DFT results

| Formula | Symmetry | Case | Method | Result |
|---|---|---|---|---|
| Ta3MnRu2 | No. 123 | (110) face, 8.6 Å film | DFT-r2SCAN | vacuum work function 4.63 eV |
| In4Ga2Te3Se3 | No. 156 | neutral Se vacancy (V_Se) (site 1 of 3), 36-atom cell | r2SCAN+D3(BJ) | mean outward relaxation of the nearest neighbours around the defect -0.371 Å; maximum change in position of a host atom 0.371 Å |
| CrGe | P6/mmm | (10-10) surface, 14.3 Å film | DFT-PBEsol | DOS near E_F (about ±0.2 eV) 0.803 states/eV per atom |
| FeSi2 | P4/mmm | Bi substituting for Si, 1 in 16 | DFT-PBEsol | energy of substitution 3.56 eV |
| TlBC4N4 | No. 15 | substitutional Ge impurity at the C site (Ge_C), 1 in 16 | PET-OMat-S (machine-learned potential) | energy of substitution 2.43 eV |
| SrAg6F8 | No. 148 | substitutional H impurity at the F site (H_F) (7-fold site), 1 in 16 | HSE12s | calculated maximum bandgap in the neighbourhood of the Fermi energy 2.997 eV; calculated HOMO-LUMO energy gap ΔE_HL 2.997 eV |
| BeHg3S4 | P-43m | - | DFT-PBEsol | enthalpy of formation -0.39 eV/atom |
| Ru3Ge7 | No. 229 | neutral Ru vacancy (V_Ru), 40-atom cell, Ge-rich | DFT-r2SCAN | E_f 1.35 eV |
| NiIn3 | No. 136 | (100) face, 13.5 Å film | DFT-PBEsol | vacuum work function 4.24 eV |
| NbWO4 | No. 109 | (110) face, 9.8 Å film | PET-OMat-S (machine-learned potential) | surface energy σ 1.03 J/m^2 |
| HfPt2S6 | No. 148 | nanosheet, 3 layers | HISS+SOC | conduction band minimum below the vacuum level 4.39 eV |
| PdAuAl4 | - | (101) film, about 14 Å thick ({111} on the underlying cubic axes) | DFT-PBEsol | vacuum work function 4.37 eV |